First-principles data

We ran HSE06 on lead on the indium site (next to 2 Hg and 4 Te) in In2HgTe2 (P-1, #2) (1 in 12) and found that its electronic DOS in a window of about ±0.4 eV centered on the Fermi energy is 0.299 states/eV per atom.
We ran r2SCAN on copper on the palladium site (site 4 of 4) in TaPd3 (P21/m, #11) (1 in 24) and found that its electronic DOS in a window of about ±0.4 eV centered on the Fermi energy is 0.416 states/eV per atom.
We ran r²SCAN+D3(BJ) on a neutral tellurium-on-zirconium antisite in HfZr2NbTe8 (P-1, #2) (24-atom cell) and found that its electronic DOS in a window of about ±0.4 eV centered on the Fermi energy is 0.377 states/eV per atom.
When tellurium on the sulfur site in Hf2S (P63/mmc, #194) (1 in 8) is calculated with PBEsol, the electronic DOS in a window of about ±0.4 eV centered on the Fermi energy is 0.469 states/eV per atom.
When cadmium on the zinc site (8-fold site) in ordered Pd2ZnSn0.5Ge0.5 (P4/mmm, #123) (1 in 8) is calculated with LDA, the electronic DOS in a window of about ±0.4 eV centered on the Fermi energy is 0.383 states/eV per atom.
We ran HSE06 on Bi substituting for Sn in MgLaSn (P63/mmc) (1 in 12) and found that its electronic DOS in a window of about ±0.4 eV centered on the Fermi energy is 0.240 states/eV per atom.
When BaSrGa6AlIn (Imm2) is calculated with BEEF-vdW (remark: doubtful), the electronic DOS in a window of about ±0.4 eV centered on the Fermi energy is 0.318 states/eV per atom.
We ran HSE06 on ScTi7Mo2Al6 (C2, #5) (remark: doubtful: the average over energy may be far from the value at the Fermi level itself, and can even change the other way) and found that its electronic DOS in a window of about ±0.4 eV centered on the Fermi energy is 0.468 states/eV per atom.
We ran PBEsol on La2Pd2In (P4/mbm) and found that its electronic DOS in a window of about ±0.4 eV centered on the Fermi energy is 0.656 states/eV per atom.
We ran r2SCAN on a neutral silicon vacancy in Ti3VSi2Ge2 (Pmmm, #47) (32-atom cell) and found that its electronic DOS in a window of about ±0.4 eV centered on the Fermi energy is 0.656 states/eV per atom.
We ran r2SCAN on Zr substituting for Hf in Hf2V3Fe (R-3m) (1 in 8) and found that its electronic DOS in a window of about ±0.4 eV centered on the Fermi energy is 0.989 states/eV per atom.
When aluminum on the zinc site in CaZnGe (P63/mmc, #194) (1 in 8) is calculated with r2SCAN, the electronic DOS in a window of about ±0.4 eV centered on the Fermi energy is 0.289 states/eV per atom.
We ran r²SCAN+D3(BJ) on a neutral sulfur vacancy (site 2 of 6) in TaWS3Se (Pm, #6) (24-atom cell) and found that its electronic DOS in a window of about ±0.4 eV centered on the Fermi energy is 0.326 states/eV per atom.
When arsenic on the germanium site in FeGe2 (I4/mcm, #140) (1 in 16) is calculated with PBEsol, the electronic DOS in a window of about ±0.4 eV centered on the Fermi energy is 0.604 states/eV per atom, the near-EF spin polarization is -31.83 %, the net spin magnetization integrated over the cell is 8.391 μB and the maximum site-projected spin moment is 1.177 μB.
When HfNb2WSi2 (Fmm2) is calculated with SCAN+rVV10, the electronic DOS in a window of about ±0.4 eV centered on the Fermi energy is 0.606 states/eV per atom.
When neutral interstitial hydrogen in RhPd8 (I4/mmm, #139) (27-atom cell) is calculated with HSE06, the electronic DOS in a window of about ±0.4 eV centered on the Fermi energy is 1.206 states/eV per atom.
When a neutral Se vacancy in Zr5Pb3Se (P63/mcm) (36-atom cell) is calculated with LDA, the electronic DOS in a window of about ±0.4 eV centered on the Fermi energy is 0.562 states/eV per atom.
When TaVCo (Ima2, #46) is calculated with HSEsol, the electronic DOS in a window of about ±0.4 eV centered on the Fermi energy is 0.670 states/eV per atom and the energy of mixing ΔE_mix (reference states: Ta2Co and V2Co, both in space group I4/mcm) is 33.28 meV atom⁻¹.
We ran rMS-RPBEl on palladium on the silicon site in Hf2Si (I4/mcm, #140) (25% Pd) and found that its electronic DOS in a window of about ±0.4 eV centered on the Fermi energy is 0.705 states/eV per atom.
We ran HSE06 on TaNbRu5Co (P4/mmm, #123) and found that its electronic DOS in a window of about ±0.4 eV centered on the Fermi energy is 0.821 states/eV per atom.
We ran r²SCAN+SOC on Cs2TaBrCl3I2 (Fmm2, #42) (remark: doubtful: a missing or small moment may come from starting with too little spin, or none) and found that its electronic DOS in a window of about ±0.4 eV centered on the Fermi energy is 0.618 states/eV per atom.
When CaPd3Si2 (Imm2, #44) is calculated with PBEsol, the electronic DOS in a window of about ±0.4 eV centered on the Fermi energy is 0.368 states/eV per atom.
We ran optB88-vdW on Rb5KAsBi (P3m1, #156) and found that its electronic DOS in a window of about ±0.4 eV centered on the Fermi energy is 0.848 states/eV per atom.
When V3NiO8 (C2, #5) is calculated with r2SCAN, the electronic DOS in a window of about ±0.4 eV centered on the Fermi energy is 0.273 states/eV per atom, the near-EF spin polarization is -18.55 % and the maximum site-projected spin moment is 1.444 μB.